- CdLiNaO₂ [#156]: DFT-r2SCAN shear modulus G 38 GPa, Young's modulus 97 GPa
- Mg₂CaSb₂ [#164]: diffusion Monte Carlo on cohesion (with LDA's fixed nodes, against r2SCAN) DMC correction to E_coh -0.12 eV per atom
- Rb₆O₂Te [#123]: DFT-r2SCAN calculated band gap 0.22 eV
- TiAl3-type Ga₃Ta: DFT-r2SCAN critical tensile strain εc at peak stress 24 %, ideal tensile strength in the [001] direction 22.6 GPa
- BeTaB [#187]: DFT-r2SCAN total magnetic moment per atom 0.00 Bohr magnetons per atom
- KLi2(OH)3 [P21/m]: r2SCAN+rVV10 heat of formation -1.63 eV per atom
- KNi₃P₃O₁₁ [#14]: derived from the RPA on the spins' coupling (on r2SCAN+U's orbitals) (remark: too small to rank the orders) EFM − E_AFM for the lowest antiparallel configuration (RPA) 0.2 meV per magnetic atom
- MnZnCdTe₃ [#44]: DFT-HSE06 heat of formation -0.64 eV per atom